DFT results

Compound & Symmetry & Method & Result \\
\hline
MoCr$_{2}$Ga intermetallic & P4$_{2}$/mmc, No. 131 & r²SCAN & first-neighbor distance r(Cr–Cr) 2.38 angstrom; first-neighbor distance r(Mo–Mo) 2.43 angstrom; nearest-neighbour Cr–Ga distance 2.68 angstrom \\
yttrium magnesium carbide Y$_{3}$Mg$_{2}$C & Cmmm, No. 65 & r²SCAN & nearest-neighbour Y–C distance 2.46 angstrom; first-neighbor distance r(Mg–Mg) 2.99 angstrom \\
CaRuSn$_{4}$ intermetallic & I4/mcm, No. 140 & r²SCAN & nearest-neighbour Ru–Sn distance 2.83 angstrom; nearest-neighbour Ca–Ru distance 3.21 angstrom \\
Ni$_{8}$Ge$_{2}$Si & C2/m, No. 12 & r²SCAN & nearest-neighbour Ni–Ge distance 2.31 angstrom; nearest-neighbour Ni–Si distance 2.32 angstrom \\